Task: estimate the rev-vdW-DF2 result for CaSiN2 (P-6m2).
Answer: ΔHf 0.7 eV atom⁻¹

Task: estimate the MACE-MPA-0 (machine-learned potential) result for rhombohedral Hf2SiO (R-3m, no. 166) (remark: doubtful: it relaxed to a cell whose proportions differ from the given one's by over 8%).
Answer: ΔHf -1.4 eV atom⁻¹